DFT results

formula  space group  system  functional  remark  thermopower S with 1e+18 carriers/cm³ at 600 K [uV/K]  thermopower S with 1e+19 carriers/cm³ at 600 K [uV/K]  thermopower S with 1e+20 carriers/cm³ at 600 K [uV/K]  thermopower S with 1e+21 carriers/cm³ at 600 K [uV/K]
pyrite-type platinum diphosphide  Pa-3  n-type carriers  HSE06 + SOC  -  -682  -486  -304  -161
monoclinic Bi2O2Se (bismuth oxyselenide)  C2/c  positive charge carriers (holes)  HSE06 + SOC  -  752  554  358  174
rhombohedral TlIO3 (thallium(I) iodate)  R3m  positive charge carriers (holes)  r2SCAN + SOC  -  658  460  268  130
orthorhombic iron disulfide  -  n-type carriers  r2SCAN + SOC  The undoped crystal's own electrons and holes change the coefficient by 10 μV/K or more up to 10¹⁸ per cm³ at 900 K, and the second set's often at heavier doping and lower temperature too. Those values hang on the gap, and on giving electrons and holes the same relaxation time. r2SCAN usually makes a gap too narrow. HSE06 gives these bands a gap of 2.24 eV  -832  -633  -436  -244